Computed values

| Formula | Symmetry | Case | Functional | Remark | Defect formation energy [eV] |
|---|---|---|---|---|---|
| Au3Ag | C2/m | neutral O interstitial, 36-atom cell, Au-rich | SevenNet-0 (machine-learned potential) | - | 0.84 |
| chalcopyrite MgSiP$_{2}$ | I$\bar{4}$2d, #122 | neutral Si-on-P antisite defect (SiP), 32 atoms per supercell, pure elements as reference | PBE | - | 2.13 |
| InGa3Se4 | P3m1 | neutral Ga vacancy (site 1 of 3), under -1% of biaxial strain in the (0001) plane, 32-atom cell, from the pure elements | PET-OMat-S+D3(BJ) (machine-learned potential) | - | 2.32 |
| tetragonal PbTiO3 | P4mm | neutral Pb-on-Ti antisite, under +2% of biaxial strain in the (001) plane, 40-atom cell, from the pure elements | PBEsol | - | 7.52 |
| OsPtO$_{4}$ | Cmmm, #65 | neutral O interstitial (O$_{i}$), 24 atoms per supercell, pure elements as reference | SevenNet-l3i5 (machine-learned potential) | - | 2.11 |
| Sc$_{2}$CO | P$\bar{6}$m2, #187 | neutral Li interstitial (Li$_{i}$), 32 atoms per supercell, pure elements as reference | PBE | - | 0.52 |
| Na5AgF6 | P2/m | neutral F vacancy (site 3 of 4), 24-atom cell, from the pure elements | PBE | - | 5.80 |
| MgCd$_{2}$ZnS$_{4}$ | Pm, #6 | neutral Cu interstitial (Cu$_{i}$), 32 atoms per supercell, pure elements as reference | PBEsol+D3 | doubtful: it includes the strain energy of another functional's geometry | 2.47 |
| LuIn$_{2}$GaO$_{6}$ | R3, #146 | neutral Lu interstitial (Lu$_{i}$), 40 atoms per supercell, pure elements as reference | MACE-MPA-0 (machine-learned potential) | - | -0.70 |
| Ti2Ni2AlSb | R3m | neutral Al vacancy, 24-atom cell, from the pure elements | PET-OMat-S (machine-learned potential) | - | 3.76 |
| WMoGe$_{2}$Si$_{2}$ | P4mm, #99 | neutral W vacancy defect (VW), 24 atoms per supercell, pure elements as reference | PBEsol | - | 2.81 |
| Ga4TeSeS2 | P3m1 | neutral Te-on-Ga antisite defect (TeGa) (site 4 of 4), 32-atom supercell, elemental reference states | PBE+D3(BJ) | - | 3.08 |
| CaCuP | P6$_{3}$/mmc, #194 | neutral Ca vacancy defect (VCa), 24 atoms per supercell, pure elements as reference | WC | doubtful: it includes the strain energy of another functional's geometry | 4.11 |
| HfSnS2Se2 | Pm | neutral Hf interstitial, 24-atom cell, from the pure elements | PET-OMAD-S+D3(BJ) (machine-learned potential) | - | -3.06 |
| Tl$_{3}$ClBr$_{2}$ | P$\bar{6}$m2, #187 | neutral H interstitial (H$_{i}$), biaxial ε$_{∥}$ = -2.4%, (0001) plane in the ordered lattice's basis, cell size 24 atoms, μ$_{i}$ at pure-element values | PBE | - | 1.98 |
| Li2Cu2SeTe | P4mm | neutral Te vacancy, 24-atom cell, from the pure elements | PBEsol | - | 1.99 |